Computed values

With DD-r2SCAN, we obtain for vanadium substituting for Al in corundum (Al2O3) (charge-state-specific ground-state geometry) (remark: the supercell may bias an open shell's anisotropy; not checked against measurements) a gradient of formation energy against tensile biaxial strain, (001) plane, charge -1, p-type limit (EF at VBM) of -298 meV/% and a strain coefficient of the formation energy for uniaxial stress along [100], tension positive, charge state q = -1, EF = VBM of -105 meV/%.
Calculations on a Si–Al defect pair (Si_Ge–Al_Ge) in tetragonal GeO2 (charge-state-specific ground-state geometry) with HSE06 (remark: the supercell may bias an open shell's anisotropy; not checked against measurements) yield a slope of the defect formation energy versus biaxial strain in the (001) plane (tensile positive) for charge state 0 of 50 meV/% and a dE_f/dε (uniaxial stress ∥ [100], tensile ε > 0, q = 0) of 14 meV/%.